* AlRhRuTi (space group F-43m, cubic): HSE06 hybrid DFT computed E_gap 0.5 eV
* Ga2Os (space group Fddd, orthorhombic): HSE06 hybrid DFT computed E_gap 1.3 eV
* ordered Ba0.25Ca0.75Al2 (space group P3m1, trigonal): r2SCAN meta-GGA computed E_gap 0.0 eV
* MnAs3O9 (space group C2221): HSE06 hybrid DFT computed E_gap 2.1 eV
* C14H12CoN2O10 (space group P-1, triclinic): HSE06 hybrid DFT computed E_gap 2.7 eV
* TcSeS (space group F-43m, cubic): HSE06 hybrid DFT computed E_gap 0.6 eV
* Rb4Re6S13 (space group C2/c): HSE06 hybrid DFT computed E_gap 2.2 eV
* RbFeOsP2 (space group I-4m2): HSE06 hybrid DFT computed E_gap 0.0 eV
* SiH2Se (space group Pnna, orthorhombic): HSE06 hybrid DFT computed E_gap 4.0 eV
* UBrF2 (space group Cmcm): HSE06 hybrid DFT computed E_gap 3.3 eV
* Cu2ScKP2 (space group P-3m1, trigonal): HSE06 hybrid DFT computed E_gap 0.0 eV
* BiBa2I (space group R-3m, rhombohedral): HSE06 hybrid DFT computed E_gap 1.4 eV